DFT results

compound & symmetry & system & functional & heat of formation [eV/atom] & expt. \\
\hline
niobium oxide diiodide & C2 & - & r²SCAN+rVV10 & -1.47 & - \\
IrSbSe & Pmn2$_1$ & - & r²SCAN+rVV10 & -0.53 & - \\
BaAlSiH & P$\bar{3}$m1 & - & r²SCAN+D3 & -0.54 & - \\
LiIr$_2$Ga & Fm$\bar{3}$m & - & DFT-PBEsol & -0.28 & - \\
ScTiIr5P2 & P4/mmm & - & DFT-PBEsol & -0.92 & - \\
gallium(III) telluride & Cc & - & DFT-r2SCAN & -0.40 & Ga2Te3 (F-43m): formation enthalpy = -0.40006 eV/atom (298 K, calorimetry) \\
RbLi₂Re₃O₁₂ & P2₁3, no. 198 & NSP calculation & DFT-r2SCAN & -1.98 & - \\
Ag$_3$SbPo$_4$ & I$\bar{4}$2m & - & DFT-r2SCAN & 0.08 & - \\
CaCdGe$_2$N$_4$ & I$\bar{4}$ & - & DFT-r2SCAN & -0.44 & - \\
Rb6OSe2 & P-3 & - & HSE06+D3 & -1.21 & - \\
Sc$_3$CSb & Pm$\bar{3}$m & - & DFT-r2SCAN & -0.90 & - \\
Ba3In2O6 & I4/mmm & - & DFT-HSE06 & -2.20 & - \\
LiOs$_2$Be$_7$Si$_2$ & R3m & - & DFT-r2SCAN & -0.32 & - \\
BaNiP & P6$_3$/mmc & - & r²SCAN+rVV10 & -0.87 & - \\
CsYO$_2$ & P6$_3$/mmc & - & DFT-r2SCAN & -2.89 & - \\
Ti$_2$CuBe$_3$ & R$\bar{3}$m & - & DFT-r2SCAN & -0.23 & - \\